| Formula | Symmetry | Functional | Field gradient Vzz (Cu) [×10²¹ V/m²] | Field gradient's asymmetry (Cu) | Quadrupole coupling size (Cu) [MHz] | Highest NQR line (Cu) [MHz] | Field gradient Vzz (V) [×10²¹ V/m²] | Field gradient's asymmetry (V) |
|---|---|---|---|---|---|---|---|---|
| C8H12CuN4O6V2 | P2_1/c, No. 14 | r2SCAN+rVV10 | -6.50 | 0.53 | 34.6 | 18.1 | -3.68 | 0.25 |